HfZrTi2Si8 (Cm), Nb on the Ti site, sublattice concentration 1/4 | r2SCAN+SOC (remark: doubtful: it includes the strain energy of another functional's geometry) | substitution energy E_sub 0.46 eV
bismuth orthoniobate (BiNbO4) (P2/c), Zr on the Nb site, sublattice concentration 1/4 | DFT-PBE | substitution energy E_sub -0.17 eV
Y2GeSiO7 (Cm), Cl on the O site (site 1 of 5), sublattice concentration 1/21 | r2SCAN+rVV10 (remark: doubtful: it includes the strain energy of another functional's geometry) | substitution energy E_sub 3.91 eV
platinum diiodide (PtI2) (P-1), Bi on the Pt site, sublattice concentration 1/12 | DFT-PBEsol (remark: doubtful) | substitution energy E_sub -0.12 eV
Mo6IrAu (Pm-3), Pt on the Au site, sublattice concentration 1/4 | DFT-PBEsol (remark: doubtful: it includes the strain energy of another functional's geometry) | substitution energy E_sub -1.11 eV
Ti2NbMoAl12 (Pmmm), Ge on the Al site (site 5 of 6), sublattice concentration 1/24 | PET-OMat-S (machine-learned potential) | substitution energy E_sub 0.14 eV
ordered SnS1.5Se0.5 (Ima2), Sb on the Sn site (next to 5 S and 1 Se), sublattice concentration 1/8 | DFT (LDA) (remark: doubtful: it includes the strain energy of another functional's geometry) | substitution energy E_sub 0.86 eV
In6P5As (P1), S on the P site (site 4 of 5), sublattice concentration 1/10 | MS2 (remark: doubtful: it includes the strain energy of another functional's geometry) | substitution energy E_sub 0.17 eV
HfSeS (P-3m1), Zr on the Hf site (next to 6 Se), sublattice concentration 1/12 | PBE+D3(BJ) | substitution energy E_sub 0.01 eV
Ti4C3N (R-3m), P on the N site, sublattice concentration 1/4 | DFT-PBEsol | substitution energy E_sub 3.37 eV
In2Ga2Se3Te (P1), Br on the Se site (site 1 of 3), +1% biaxial strain in the (100) plane (indexed on the ordered cell), 1 in 12 | PBE+D3 (remark: doubtful: it includes the strain energy of another functional's geometry) | substitution energy E_sub 0.60 eV
ordered SnS1.5Te0.5 (P3m1), As on the S site (site 2 of 3), sublattice concentration 1/12 | SevenNet-0 (machine-learned potential) (remark: doubtful: it includes the strain energy of another functional's geometry) | substitution energy E_sub 0.86 eV
zeta′-Ag2Ga, Sn on the Ga site (site 1 of 2), sublattice concentration 1/9 | DFT (r2SCAN) | substitution energy E_sub 0.47 eV
In3Ga2AlN6 (Cm), Si on the Ga site (site 1 of 2), sublattice concentration 1/6 | DFT-PBEsol | substitution energy E_sub -0.79 eV
Ag3Pb3AuSb (Pmm2), Bi substituting for Sb, 1 in 4 | DFT (r2SCAN) (remark: doubtful: it includes the strain energy of another functional's geometry) | substitution energy E_sub 0.10 eV
ordered Ga0.4Al0.6 (C2/m), Sn on the Ga site, sublattice concentration 1/16 | DFT-PBE | substitution energy E_sub 0.53 eV